Sn3MgO4 in I4mm, Sn_Mg[0], 32-atom supercell, referenced to the pure elements by MACE-MPA-0+D3(BJ) (machine-learned potential) -> E_form 1.76 eV
ordered Ge2.5Si0.5N4 in Pm, V_Ge[0] (site 4 of 5), 28-atom supercell, referenced to the pure elements by PET-OMat-S (machine-learned potential) -> E_form 8.79 eV
Sn2S2TeSe in P3m1, V_Sn[0] (site 4 of 4), 36-atom supercell, referenced to the pure elements by PET-OMat-S (machine-learned potential) (remark: doubtful: it includes the strain energy of another functional's geometry) -> E_form 0.68 eV
skutterudite CoP3, P_Co[0], 32-atom cell, Co-rich growth conditions by PET-OMat-S (machine-learned potential) -> E_form 3.78 eV
MgO in Fm-3m, F_i[0], 54-atom cell, Mg-rich growth conditions by PBEsol -> E_form 2.42 eV
Se5S in C2, neutral S-on-Se antisite (site 2 of 3), 36-atom cell, Se-rich by revPBE+D3(BJ) (remark: doubtful: it includes the strain energy of another functional's geometry) -> E_form -0.01 eV
NbZrN2 in P3m1, Zr_Nb[0], 36-atom supercell, referenced to the pure elements by PBEsol -> E_form -1.08 eV
Bi2O2Se in I4/mmm, V_Bi[0], 25-atom supercell, referenced to the pure elements by AM05 (remark: doubtful: it includes the strain energy of another functional's geometry) -> E_form 5.14 eV
VTaAl2O8 in Cm, Va_O[0] (site 5 of 8), 36-atom supercell, referenced to the pure elements by PBEsol -> E_form 4.59 eV
ordered In0.75Ga0.25Se in P3m1, V_Ga[0], 32-atom supercell, referenced to the pure elements by MACE-MPA-0+D3(BJ) (machine-learned potential) -> E_form 1.93 eV
In3GaP4 in P-43m, neutral H interstitial, 32-atom cell, from the pure elements by MACE-MPA-0 (machine-learned potential) -> E_form 0.97 eV
ordered Ge0.7Si0.3 in Cm, V_Ge[0] (site 1 of 4), 30-atom cell, Ge-rich growth conditions by LDA (remark: doubtful: it includes the strain energy of another functional's geometry) -> E_form 2.66 eV
ZnSe in I-4m2, neutral Se vacancy, under -1% of biaxial strain in the (001) plane, 32-atom cell, Se-rich by PBE -> E_form 3.38 eV
C49 ZrSi2, V_Si[0] (next to 4 Si and 4 Zr), 54-atom cell, Si-rich growth conditions by PBEsol -> E_form 1.71 eV
ordered Si0.5Ge0.375Sn0.125 in Pm, V_Si[0] (site 3 of 4), +0.75% biaxial epitaxial strain on (100) (ordered-phase indexing), 32-atom simulation cell, elemental phases as reference by PBEsol (remark: doubtful: it includes the strain energy of another functional's geometry) -> E_form 1.52 eV
ordered HgSe0.5S0.5 in P-4m2, V_Se[0], 32-atom supercell, referenced to the pure elements by LDA -> E_form 2.00 eV